monoclinic Fe<sub>2</sub>O<sub>2</sub>(TeO<sub>3</sub>) in P2<sub>1</sub>/c, pair of Fe_Te and Te_Fe antisite defects, charge: 0; r2SCAN+U; energy required to interchange two atoms on nearby lattice sites 2.72 eV
Y2V2O7 in Fd-3m, V and Y on each other's sites, charge: 0; r2SCAN+U; energy required to interchange two atoms on nearby lattice sites 2.20 eV